Calculated properties

## TiO₂ in the amorphous state, reaction Ti-O + CH3OH → Ti-OCH3 + H-O of one molecule with one Ti-O bond, precursor complex for attack at the Ti of one TiO6 unit, on a typical 1.95 Å bond whose leaving O is shared by 3 Ti at 107° and 135° to it
r2SCAN+rVV10 results
remark: a learned potential made the glass; other bonds change too
net charge on the attacked Ti by Bader partitioning: 2.31 e
partial charge (Bader) on the leaving O: -1.21 e
q_Bader(O of the molecule): -1.26 e
net Bader charge on the transferring H: 0.66 e

## SrTiO₃ in the amorphous state, reaction Ti-O + H2 → Ti-H + H-O of one molecule with one Ti-O bond, at one 1.84 Å bond picked for a low product, with the attacked Ti bonded to 5 O, and the leaving O to 1 Ti and 4 Sr at angles of 89°, 95°, 105° and 159° to the bond, at the transition state
r2SCAN+rVV10 results
remark: a learned potential made the glass; other bonds change too; reducing the cations instead may be far more favourable; the attacked bond doesn't fully break
net charge on the attacked Ti by Bader partitioning: 2.24 e
partial charge (Bader) on the leaving O: -1.29 e
net atomic charge of the molecule's attacking H from Bader analysis: -0.43 e
net Bader charge on the transferring H: 0.29 e